Calculated properties

one Al atom on free-standing monolayer 1H-MoS2 with two neighbouring empty S columns, where it lands, in a periodic sheet of 77 atoms | HSE06+rVV10 on r2SCAN+rVV10 geometries | highest filled level relative to the vacuum (on the atom's side): -5.99 eV | lowest empty level relative to the vacuum (on the atom's side): -4.80 eV